First-principles data

crystal & space group & system & functional & remark & result \\
\hline
gas-phase dissociative electron attachment e⁻ + Mg(NH2)(NHtBu) → Mg(NH2)⁻ + NHtBu & - & - & PBE0-D3(BJ)//ωB97X-D3(BJ) & not checked against measurements & thermochemical threshold E$_{th}$(0 K) 2.13 eV \\
IrSi & Pnma & free-standing 1.66 nm thick (101) film, atomic layers: 24, termination: Ir on Si (both surfaces), as-cut outer layer spacing: 0.21 Å & RPBE on rescaled r2SCAN geometries & functionals differ widely on its moments & density of states at the Fermi level 0.427 states/(eV atom) \\
ZB GaAs & - & nitrogen at an interstitial site (N$_{\mathrm{i}}$), spin state with total moment 0 μB for defect charge +1 and 1 μB for defect charge 0, metastable form of the defect at charge +1 & r2SCAN & one charge would lose its carrier to a band; this method missed its lab check & (0/+) thermodynamic transition level above the valence band edge -0.10 eV; (0/+) thermodynamic transition level below the conduction band edge 1.06 eV \\
boundary diffusion of interstitial F along the [1$\bar{1}$0]-axis Σ3 (112) symmetric tilt grain boundary in CsCl-type RuAl & - & - & r2SCAN & not checked against measurements & [1$\bar{1}$0] migration barrier 1.03 eV; [11$\bar{1}$] migration barrier 1.45 eV; excess migration barrier over bulk for the easiest direction 0.91 eV; migration barrier in the easiest direction minus the bulk's, plus the segregation energy -0.49 eV \\
Si-C bond rupture in the SiF$_{3}$-CH$_{2}$F model cluster by HF$_{2}$⁻(aq), representing a pristine or plasma-processed low-k film & - & explicit solvation by 3 further H2O, 1 mol dm⁻³ etchant, by an associative mechanism & r2SCAN-D4/SMD//B3LYP-D4 & this method missed its lab check & overall free-energy barrier ΔG‡ (25 °C, largest climb from the reactants or any earlier minimum) 84.9 kJ mol⁻¹; log10 of the pseudo-first-order Eyring rate constant per bond in s⁻¹ at 25 °C and 1 mol/L etchant -2.1 \\
diamond cubic Si & Fd-3m & Se on Si's site next to interstitial Ni, charge +1, spin 1/2, about Cs symmetry, nucleus: Si with 1 Ni at 2.31 Å, 3 Si at 2.34 to 2.36 Å and 1 Se at 2.68 Å, 4.21 Å from the atom with the most spin, mean of 2 alike & HSE06 & probably depends on the cell's size; the isotropic part lacks core polarization & ²⁹Si isotropic hyperfine coupling constant -16.4 MHz; anisotropic ²⁹Si hyperfine constant b (A∥ = a + 2b) -10.5 MHz \\
reaction Ru(C2H5)Cp(CO)2* → Ru(C2H5)(CO)2* + (Cp)* on Ru(0001) precovered with 10.1 O per nm² & - & slab area 1.59 × 10⁻¹⁴ cm² per cell & harmonic transition-state theory on RPBE//rev-vdW-DF2 & a lower path may have been missed; DFT didn't follow the whole path; may be too fast, as any rise to the separated fragments isn't counted & common logarithm of the reaction probability per surface collision from the gas phase at 300 °C, layer blocking not included -24.0 \\
diamond-cubic Ge & Fd-3m & N on Ge's site next to interstitial O, at the measured lattice, charge 0, spin 1/2, about C1 symmetry, nucleus: Ge with 4 Ge at 2.45 Å, 4.03 Å from the atom with the most spin, the higher in isotropic coupling's size of 2 such & HSE06 & - & N↑ − N↓ in the atom's Voronoi cell 0.035 electrons; integrated s spin density inside the atomic PAW sphere 0.004 electrons; atomic p spin population ρ$_{p}$ (PAW sphere) 0.016 electrons; integrated d spin density inside the atomic PAW sphere 0.001 electrons \\
hydroxylated wz-ZnO(0001) (5.6 μ-OH nm⁻²) & - & F atom (bonded to B) of intact adsorbed BF3, areal coverage of 0.92 per square nanometer & r2SCAN ΔSCF on r2SCAN+rVV10 geometries & its lab check passed, but had no case like this; the slab has an unscreened polarization field; the slab's own field lowers the top's lines by roughly 0.2 eV against the substrate's; a bond of the surface opens & F 1s binding energy (referenced to the vacuum level of the adsorbate-free surface, calibrated to one measured line) 689.18 eV \\
6-atom Fe cluster on the bare TaC(100) surface & - & before reaction with the surface & r2SCAN+rVV10 & this method missed its lab check; a larger cell may hold a lower, longer shape & total energy difference, heaped or upright configuration minus flat-lying configuration 0.16 eV \\
amorphous phosphosilicate with a 1:8 phosphorus-to-silicon atom ratio (represented by Si$_{32}$P$_{4}$O$_{74}$) & - & reaction P-O + CH3OH → P-OCH3 + H-O of one molecule with one P-O bond, molecule still unreacted next to one typical bond of 1.56 Å, first shell of 4 O around the attacked P and 1 P + 1 Si around the departing O, whose bond angle is 144° & r2SCAN+rVV10 & the glass is a bond-switching model & separation between the P under attack and the departing O 1.55 Å; interatomic distance from the attacked P center to the O of the reacting molecule 3.69 Å; d(O_molecule–H_transferred) 0.98 Å; distance between the leaving O and the transferred H 4.19 Å \\
N dangling-bond site backed by two Si with H added, close to the Si$_{3}$N$_{4}$/polar-GaN interfaces & - & amorphous Si$_{3}$N$_{4}$ on GaN(000$\bar{1}$) (N face), interface no. 2, 4.6 Å from the interface into the Si$_{3}$N$_{4}$ & HSE06 & one site in one model; the defect moves or rebonds away from this site; a lower structure may be missing; a form with H as a separate proton is probably lower; not checked against measurements & E$_{bind}$(H) referenced to H interstitial 1.8 Å deep in a-Si$_{3}$N$_{4}$, E$_{F}$ = E$_{V}$ of GaN, positive for binding -1.88 eV \\
isolated Au adatom at the A-type step (square microfacet) of Pt(111) & - & - & PBEsol & - & nearest-neighbor Pt distance at the step foot 2.69 Å; Bader charge at the foot of the step -0.01 e; Hirshfeld local magnetic moment magnitude at the bottom of the step 0.00 μB \\
product complex of the gas-phase abstraction Sc(Me-amd)3 + OH → Sc(CH3NC(CH3)NCH2)(Me-amd)2 + H2O & - & doublet; Me-amd: N,N'-dimethylacetamidinate & ωB97X-D3(BJ) & - & entropy relative to the separated reactants at 298 K and 1 bar -152.3 J/(mol K); d(Sc–O) of the additional bond between the reactants 2.29 Å; Sc-O MBO (additional reactant–reactant bond) 0.49; Hirshfeld charge of the first reactant fragment 0.09 e; total spin population on the atoms of the first reactant 1.00 \\
wurtzite GaN & P6$_{3}$mc & sulfur-for-nitrogen substitution adjacent to hydrogen at an interstitial site (S$_{\mathrm{N}}$–H$_{\mathrm{i}}$), spin state with total moment 1 μB for defect charge +1 and 0 μB for defect charge 0, metastable form of the defect at charge +1 & HSE06 & one charge is never the lowest (negative U); the pair isn't bound at some charges; such barriers missed their lab check, and real ones can be far lower & classical e⁻ capture barrier (CCD curve crossing, q$_{initial}$ = +1) 0.14 eV; E$_{b}$ (Marcus), electron capture, q = +1 0.26 eV; classical hole-capture energy barrier from the crossing of the configuration-coordinate curves, initial charge 0 0.13 eV; hole capture barrier from Marcus theory (initial charge state 0) 0.03 eV \\
Pb substituting for Sn in free-standing monolayer 1T-SnSe$_{2}$ & - & - & HSE06 & a lower bound, as the guest's own compounds aren't counted; not checked against measurements & defect formation energy in the neutral charge state, Sn-rich limit, bulk fcc Pb as the Pb reservoir 1.15 eV; defect formation energy in the neutral charge state, Se-rich limit, bulk fcc Pb as the Pb reservoir -0.07 eV \\
non-crystalline Ga$_{2}$O$_{3}$ & - & O atom (bonded to 3 Ga at 1.84 to 1.98 Å), no defects, quench #6 & r2SCAN with semicore states & such values missed their lab check; a learned potential made the glass & C_Q (e²qQ/h) of ¹⁷O 6.47 MHz \\
amorphous indium gallium zinc oxide with an atomic ratio of In:Ga:Zn = 2:1:3 & - & Zn atom (bonded to 4 O at 1.96 to 2.06 Å), no defects, quench #3 & LAK on r2SCAN geometries & such values missed their lab check; a learned potential made the glass & ⁶⁷Zn quadrupole coupling constant (C_Q) -17.0 MHz \\
gaseous GeBrI2 & - & name: bromodiiodogermyl radical & G0W0@ωB97X-D3(BJ)//ωB97X-D3(BJ) & not checked against measurements & binding energy of occupied level 7, counted from the highest, with levels of like energy grouped 11.0 eV; binding energy of occupied level 8, counted from the highest, with levels of like energy grouped 11.5 eV; binding energy of occupied level 9, counted from the highest, with levels of like energy grouped 11.9 eV; binding energy of occupied level 10, counted from the highest, with levels of like energy grouped 12.2 eV; binding energy of occupied level 11, counted from the highest, with levels of like energy grouped 12.4 eV; binding energy of occupied level 12, counted from the highest, with levels of like energy grouped 12.5 eV \\
LiF (100) surface & - & ligand transfer F* + CF3COOH → CF3COO* + HF, which hands CF3COO to a top Li atom (originally bonded to 5 F), periodic surface cell, 1.18 nm² in area & r2SCAN+rVV10 & this method missed its lab check on barriers; a lower path may exist; no saddle was found; the barrier may be largely the molecule's release from another site; the ligand ends on another atom & activation energy from the adsorbed state 0.97 eV \\
the gas-phase abstraction V(N(CH3)2)4 + OH → V(CH3NCH2)(N(CH3)2)3 + H2O & - & - & r2SCAN-D4//ωB97X-D3(BJ) & the same calculation in ωB97M-V missed its lab check on transition metals' reaction enthalpies; a ground state's spin is unsure & molar reaction enthalpy Δ$_{r}$H at T = 298 K -116.6 kJ mol⁻¹ \\
fluorinated monoclinic HfO2(-111), with 18.3 F per nm², after 4.6 exchanges per nm² of O for 2 F & - & one impact of a neutral 25 eV Ar atom, incident along the normal, aimed at a point 0.1 Å from the highest Hf atom, on a line that passes 1.35 Å from F 1.2 Å above the top and 1.67 Å from F 1.0 Å above the top, slab at 0 K, depths below the host's highest atom, negative above it & r2SCAN molecular dynamics & one trajectory, not a mean & projectile nearest-neighbour distance after 42.8 fs 2.32 Å; projectile nearest-neighbour distance after 53.2 fs 2.83 Å; projectile nearest-neighbour distance after 64 fs 3.33 Å; projectile nearest-neighbour distance after 74.9 fs 3.90 Å \\
thulium-doped HfO$_{2}$ in the polar Pca2_1 phase, Tm on 12.5% of cation sites with compensating V_O on 3.12% of O sites & - & stress-free, single Hf$_{28}$Tm$_{4}$O$_{62}$ special quasirandom structure, lowest-barrier path found without constraints for polarization reversal in 32 formula units & r2SCAN+rVV10 & not checked against measurements & ΔE$_{sw}$ (switching barrier) 34.9 meV per formula unit \\
zinc-blende InP & - & nitrogen-for-phosphorus substitution adjacent to a phosphorus vacancy (NP–VP), charge +1, C1 symmetry, local vibrational mode: the 2nd highest of 3 & r2SCAN & the structure may be metastable in r2SCAN & fraction of the mode's kinetic energy localized on the defect's N atom 0.94; angle of the mode eigenvector to a ⟨110⟩ axis at the defect's nitrogen atom 3 degrees \\
hexagonal La2O3 & P-3m1 & Hf on La's site next to Hf on La's site, charge +1, spin 1/2, about C1 symmetry, nucleus: O with 1 Hf at 2.05 Å and 3 La at 2.39 to 2.46 Å, 2.05 Å from the atom with the most spin, mean of 2 alike & DD-PBE0 on HSE06 geometries & this charge is never the stable one; the sign means little, as η is near 1 & eQV_zz/h at the ¹⁷O nucleus 0.60 MHz \\
Cu & Fm$\bar{3}$m & Zr-Cl pair (Zr on Cu's site and Cl on Cu's site), supercell of 108 sites, pair 4.00 Å apart on sites 3.57 Å apart, no host atom adjacent to both & PBEsol on rescaled r2SCAN geometries & the same calculation in r2SCAN missed its lab check on indium's pairs in Cu and Ag & binding energy (positive for attraction) -0.165 eV \\
amorphous In-Zn oxide (In:Zn = 1:2) & - & O atom (bonded to 1 In and 2 Zn; to 1 In and 3 Zn without the defect; 2.98 Å from the defect) at interstitial H (charge -1; as a hydroxyl; nearest metals Zn at 2.5 Å, Zn at 2.7 Å, In at 2.8 Å, Zn at 2.8 Å and In at 3.1 Å) & HSE06 on r2SCAN geometries & such values missed their lab check; a learned potential made the glass; it may ionize in a larger cell; metals trap two of the electrons, and in HSE06 such forms are almost never as stable as charge +1; includes a lasting rearrangement of the glass & C_Q (e²qQ/h) of ¹⁷O -1.52 MHz \\
hafnon (HfSiO$_{4}$) & - & boron-for-silicon substitution adjacent to hydrogen at an interstitial site (B$_{\mathrm{Si}}$–H$_{\mathrm{i}}$), charge +1, spin 1/2, about C1 symmetry, nucleus: O with 1 Si at 1.63 Å and 2 Hf at 2.09 to 2.33 Å, 2.87 Å from the atom with the most spin & HSE06 & the sign means little, as η is near 1 & eQV_zz/h at the ¹⁷O nucleus -2.76 MHz; η$_{Q}$ 0.98 \\
(110)-cut slab of alpha-PbO$_{2}$-type GeO$_{2}$ (Pbcn) with 4 cationic layers and vacuum on both sides & - & top and bottom surfaces each with 2 H$_{2}$O added per 33 Å², Miller indices of the 4.3 × 5.3 × 4.8 Å cell & r2SCAN+rVV10 & not checked against measurements & mean QTAIM charge of the cations in cation plane 1 from the surface (top and bottom averaged) 2.57 e; mean QTAIM charge of the cations in cation plane 2 from the surface (top and bottom averaged) 2.59 e \\
monoclinic P21/c HfO$_{2}$ with 18.8% cation-site Eu doping and 4.69% of O sites vacant for charge compensation & - & fully relaxed Hf$_{26}$Eu$_{6}$O$_{61}$ supercell, one special quasi-random structure & r2SCAN & - & mean strain-clamped static permittivity, electronic plus ionic 17.6; smallest principal value of ε$_{r}$^S (static) 15.5; second-largest principal static permittivity at constant strain 18.2; largest principal static dielectric constant at fixed strain 19.1 \\
amorphous indium gallium zinc oxide with an atomic ratio of In:Ga:Zn = 1:1:2 & - & O atom (neighbours Zn at 1.91 Å (which has 4 O), Zn at 2.05 Å (5 O), In at 2.16 Å (5 O), In at 2.42 Å (5 O); 2.99 Å from the defect) at an O vacancy holding two H (charge 0; as two H on metals; the missing O was bonded to 2 In and 2 Zn; nearest metals Zn at 1.8 Å, In at 2.2 Å, In at 2.4 Å, Zn at 2.6 Å and Ga at 3.3 Å) & HSE06 ΔSCF on r2SCAN geometries & not checked against measurements; a learned potential made the glass & O 1s binding energy relative to the average for oxygen in the defect-free film -0.69 eV \\
non-crystalline In-Zn oxide of metal composition In:Zn = 2:1 & - & O atom (bonded to 2 In and 2 Zn; 3.15 Å from the defect) at an O vacancy (charge 0; the missing O was bonded to 3 In; nearest metals In at 1.3 Å, In at 1.7 Å, In at 3.4 Å, Zn at 3.5 Å and In at 3.5 Å) & r2SCAN & not checked against measurements; a learned potential made the glass; the structure isn't a minimum in HSE06; it may ionize in a larger cell; includes a lasting rearrangement of the glass; with the core hole its sign may differ & ΔE$_{B}$(O 1s, initial state) with respect to the pristine-film O average -0.24 eV; change in the atom's initial-state O 1s binding energy on introducing the defect -0.41 eV \\